Formula & Space group & Case & Functional & Remark & Calculated band gap [eV] \\
\hline
Na$_4$NiPtSe$_4$ & No. 8 & - & DFT-r2SCAN & - & 0.8 \\
CrPd4 & I4/m & (001) surface, 5.8 Å film & r2SCAN+rVV10 & not the ground state & 0.0 \\
Ba$_4$AuPTeS & No. 6 & - & DFT-HSE06 & - & 0.9 \\
ScInO(11$\bar{2}$0) & No. 166 & 10.3 Å thick film & DFT (LDA) & - & 0.0 \\
SrCaNb$_2$O$_6$(100) & No. 121 & 8.4 Å thick film & DFT-HSE06 & - & 0.0 \\
BaPt$_2$AsSb & No. 11 & - & DFT-HSE06 & - & 0.0 \\
AuAg$_4$ & - & slab cut parallel to the (10$\bar{1}$1) plane, thickness ≈ 10 Å, indexed as {733} in the underlying cubic cell, Cu substituted for the outermost Ag & DFT-r2SCAN & - & 0.0 \\
SrCaAg$_2$(110) & No. 123 & 5.3 Å thick film & DFT-HSE06 & - & 0.0 \\
Pt$_2$Cu$_5$ & No. 15 & - & HSE03 & - & 0.0 \\
Ru5Ir4 & I4/mmm & (100) surface, 16.1 Å film & DFT (LDA) & - & 0.0 \\
PbBi$_2$Te$_3$Se & No. 6 & - & DFT-HSE06 & - & 1.1 \\
Pt$_6$Cu$_5$Sb(001) & No. 71 & 11.9 Å thick film & DFT-HSE06 & - & 0.0 \\